Calculated properties

With DD-r2SCAN, we obtain for the complex formed by the O vacancy and Zr-site Ca in monoclinic zirconium(IV) oxide (most stable geometry for each charge state) (remark: the supercell may bias an open shell's anisotropy; not checked against measurements) a lowest principal value of the elastic dipole (positive if it expands the crystal) (charge -1, Fermi level at the valence band top) of 4.0 eV, a middle principal value of the elastic dipole (positive if it expands the crystal) (charge -1, Fermi level at the valence band top) of 5.7 eV and a highest principal value of the elastic dipole (positive if it expands the crystal) (charge -1, Fermi level at the valence band top) of 11.4 eV.
Calculations on the complex formed by In-site Ga and In-site Ga in c-diindium trioxide (most stable geometry for each charge state) with DD-r2SCAN (remark: the pair may not be bound; not checked against measurements) yield a lowest principal value of the elastic dipole (positive if it expands the crystal) (charge 0) of -20.4 eV, a middle principal value of the elastic dipole (positive if it expands the crystal) (charge 0) of -19.8 eV and a highest principal value of the elastic dipole (positive if it expands the crystal) (charge 0) of -16.1 eV.
Calculations on the complex formed by a Ga antisite on the As site and Ga-site Cu in gallium monoarsenide (GaAs) (most stable geometry for each charge state) with HSE06 yield a lowest principal value of the elastic dipole (positive if it expands the crystal) (charge -2, Fermi level at the valence band top) of -7.5 eV, a middle principal value of the elastic dipole (positive if it expands the crystal) (charge -2, Fermi level at the valence band top) of 5.1 eV and a highest principal value of the elastic dipole (positive if it expands the crystal) (charge -2, Fermi level at the valence band top) of 5.1 eV.
With r²SCAN, we obtain for the complex formed by Si-site Ga and Si-site Ga in α-quartz silicon(IV) oxide (most stable geometry for each charge state) (remark: the pair may not be bound; not checked against measurements) a lowest principal value of the elastic dipole (positive if it expands the crystal) (charge -2, Fermi level at the valence band top) of 1.7 eV, a middle principal value of the elastic dipole (positive if it expands the crystal) (charge -2, Fermi level at the valence band top) of 3.5 eV and a highest principal value of the elastic dipole (positive if it expands the crystal) (charge -2, Fermi level at the valence band top) of 6.1 eV.
Calculations on F on O's site next to Sc on Hf's site in monoclinic HfO2 (P21/c) (in its lowest form at each charge) with HSEsol (remark: the supercell may bias an open shell's anisotropy; not checked against measurements) yield a lowest principal value of the elastic dipole (positive if it expands the crystal) (charge -1, Fermi level at the valence band top) of -1.4 eV, a middle principal value of the elastic dipole (positive if it expands the crystal) (charge -1, Fermi level at the valence band top) of 1.1 eV and a highest principal value of the elastic dipole (positive if it expands the crystal) (charge -1, Fermi level at the valence band top) of 8.5 eV.
With HSEsol, we obtain for the complex formed by Ge-site Ga and Ge-site Al in rutile germanium(IV) oxide (most stable geometry for each charge state) (remark: the supercell may bias an open shell's anisotropy; not checked against measurements) a lowest principal value of the elastic dipole (positive if it expands the crystal) (charge 0) of -1.6 eV, a middle principal value of the elastic dipole (positive if it expands the crystal) (charge 0) of 7.9 eV and a highest principal value of the elastic dipole (positive if it expands the crystal) (charge 0) of 13.4 eV.
Calculations on C in an interstitial position in theta-aluminum(III) oxide (ground-state configuration along the migration path) with HSE06 (remark: not checked against measurements) yield a lowest principal value of the elastic dipole (positive if it expands the crystal) (charge -2, Fermi level at the valence band top) of 13.8 eV, a middle principal value of the elastic dipole (positive if it expands the crystal) (charge -2, Fermi level at the valence band top) of 17.3 eV and a highest principal value of the elastic dipole (positive if it expands the crystal) (charge -2, Fermi level at the valence band top) of 27.0 eV.
With HSE06, we obtain for the complex formed by O-site S and Zn-site Cu in zinc monoxide (ZnO) (most stable geometry for each charge state) (remark: not checked against measurements) a lowest principal value of the elastic dipole (positive if it expands the crystal) (charge +2, Fermi level at the valence band top) of 15.3 eV, a middle principal value of the elastic dipole (positive if it expands the crystal) (charge +2, Fermi level at the valence band top) of 22.2 eV and a highest principal value of the elastic dipole (positive if it expands the crystal) (charge +2, Fermi level at the valence band top) of 24.0 eV.
With HSEsol, we obtain for Mg on Al's site next to Y on Al's site in wurtzite AlN (P63mc) (in its lowest form at each charge) (remark: not checked against measurements) a lowest principal value of the elastic dipole (positive if it expands the crystal) (charge 0) of 14.1 eV, a middle principal value of the elastic dipole (positive if it expands the crystal) (charge 0) of 25.1 eV and a highest principal value of the elastic dipole (positive if it expands the crystal) (charge 0) of 26.3 eV.
With r²SCAN, we obtain for Y on Hf's site next to a vacancy of O in HfZrO4 (Pc) (an ordered alloy, in its lowest form at each charge) (remark: not checked against measurements) a lowest principal value of the elastic dipole (positive if it expands the crystal) (charge -1, Fermi level at the valence band top) of 4.0 eV, a middle principal value of the elastic dipole (positive if it expands the crystal) (charge -1, Fermi level at the valence band top) of 7.2 eV and a highest principal value of the elastic dipole (positive if it expands the crystal) (charge -1, Fermi level at the valence band top) of 10.4 eV.
With r²SCAN, we obtain for the complex formed by Ga-site Zn and O-site Cl in β-gallium sesquioxide (most stable geometry for each charge state) (remark: not checked against measurements) a lowest principal value of the elastic dipole (positive if it expands the crystal) (charge +2, Fermi level at the valence band top) of 5.9 eV, a middle principal value of the elastic dipole (positive if it expands the crystal) (charge +2, Fermi level at the valence band top) of 17.9 eV and a highest principal value of the elastic dipole (positive if it expands the crystal) (charge +2, Fermi level at the valence band top) of 19.7 eV.
Calculations on Zn-site Cr in zinc-blende ZnS (most stable geometry for each charge state) with r²SCAN (remark: not checked against measurements) yield a lowest principal value of the elastic dipole (positive if it expands the crystal) (charge 0) of -0.5 eV, a middle principal value of the elastic dipole (positive if it expands the crystal) (charge 0) of 2.8 eV and a highest principal value of the elastic dipole (positive if it expands the crystal) (charge 0) of 2.8 eV.